Computed values

With DFT-r2SCAN, we obtain for monoclinic Eu2As2O7 (C2/m, no. 12) a ΔEf of -2.20 eV atom⁻¹.
Calculations on MgAg3PS (F-43m) with r²SCAN+rVV10 yield a ΔEf of -0.26 eV atom⁻¹.
With DFT-r2SCAN, we obtain for VMoCr2Ge (R3m) (no spin) a ΔEf of -0.03 eV atom⁻¹.
With r²SCAN+U, we obtain for Ca5FeCr2O8 (Pmmm) a ΔEf of -2.69 eV atom⁻¹.
With DFT-r2SCAN, we obtain for rhombohedral CrVC2 (R-3m, no. 166) a ΔEf of -0.21 eV atom⁻¹.
Calculations on orthorhombic NbSeBr (Imm2, no. 44) with r²SCAN+rVV10 yield a ΔEf of -1.10 eV atom⁻¹.
Calculations on tetragonal ordered Cs0.5Rb0.5CrCl3 (P4/mmm, no. 123) with r²SCAN+rVV10 yield a ΔEf of -1.87 eV atom⁻¹.
Calculations on Cu2CdO4 (Fd-3m) with DFT-r2SCAN yield a ΔEf of -0.78 eV atom⁻¹.
Calculations on tetragonal Sn4RuMn (I422, no. 97) with DFT-r2SCAN yield a ΔEf of -0.07 eV atom⁻¹.
With r²SCAN+U, we obtain for monoclinic V11Rb6O28 (Cm, no. 8) a ΔEf of -2.42 eV atom⁻¹.
Calculations on FeRh3 (P63/mmc) with DFT-r2SCAN yield a ΔEf of -0.10 eV atom⁻¹.
With DFT-r2SCAN, we obtain for tetragonal Pt2LaGeSi (P4/nmm, no. 129) a ΔEf of -1.12 eV atom⁻¹.